Calculated properties

gaseous Sr(allyl)2, name: bis(allyl)strontium by G0W0@ωB97X-D3(BJ)//ωB97X-D3(BJ) => binding energy of occupied level 1 (counted from the highest, with levels of like energy grouped) 7.3 eV
gaseous GeH3(NiPr2), name: (diisopropylamino)germane by G0W0@ωB97X-D3(BJ)//ωB97X-D3(BJ) => binding energy of occupied level 1 (counted from the highest, with levels of like energy grouped) 8.1 eV, binding energy of occupied level 2 (counted from the highest, with levels of like energy grouped) 11.0 eV, binding energy of occupied level 3 (counted from the highest, with levels of like energy grouped) 11.8 eV, binding energy of occupied level 4 (counted from the highest, with levels of like energy grouped) 12.1 eV, binding energy of occupied level 5 (counted from the highest, with levels of like energy grouped) 12.1 eV, binding energy of occupied level 6 (counted from the highest, with levels of like energy grouped) 12.7 eV
gaseous Nb(SiH3)F4, name: tetrafluoro(silyl)niobium by G0W0@ωB97X-D3(BJ)//ωB97X-D3(BJ) (remark: not checked against measurements) => binding energy of occupied level 1 (counted from the highest, with levels of like energy grouped) 10.4 eV, binding energy of occupied level 2 (counted from the highest, with levels of like energy grouped) 13.0 eV, binding energy of occupied level 3 (counted from the highest, with levels of like energy grouped) 13.1 eV, binding energy of occupied level 4 (counted from the highest, with levels of like energy grouped) 15.0 eV, binding energy of occupied level 5 (counted from the highest, with levels of like energy grouped) 15.3 eV, binding energy of occupied level 6 (counted from the highest, with levels of like energy grouped) 15.8 eV
gaseous RuO2, name: ruthenium dioxide by G0W0@ωB97X-D3(BJ)//ωB97X-D3(BJ) (remark: not checked against measurements) => binding energy of occupied level 1 (counted from the highest, with levels of like energy grouped) 10.1 eV, binding energy of occupied level 2 (counted from the highest, with levels of like energy grouped) 11.5 eV, binding energy of occupied level 3 (counted from the highest, with levels of like energy grouped) 12.3 eV, binding energy of occupied level 4 (counted from the highest, with levels of like energy grouped) 14.7 eV, binding energy of occupied level 5 (counted from the highest, with levels of like energy grouped) 15.4 eV, binding energy of occupied level 6 (counted from the highest, with levels of like energy grouped) 27.8 eV